With r2SCAN, we obtain for LaNiIn₄ (space group #51) a DOS at the Fermi level of 0.60 per eV per atom.
Calculations on RbRe₂O₄F₇ (space group #13) with r2SCAN+rVV10 yield a n(F 2p) per atom summed over filled states of 5.5 and a normalized first moment of the occupied F 2p projected density of states about the VBM of -2.60 eV.
With r2SCAN+rVV10, we obtain for Ba₆RhN₂Cl₃ (space group #12) a n(Ba 5p) per atom summed over filled states of 6.0, a normalized first moment of the occupied Ba 5p projected density of states about the VBM of -12.67 eV, a n(Rh 4d) per atom summed over filled states of 9.1, a normalized first moment of the occupied Rh 4d projected density of states about the VBM of -0.87 eV, a n(N 2p) per atom summed over filled states of 4.7 and a normalized first moment of the occupied N 2p projected density of states about the VBM of -0.50 eV.
Calculations on PdPt₂Cu (space group #166) with r2SCAN yield a volume per atom of 14.4 Å^3/atom.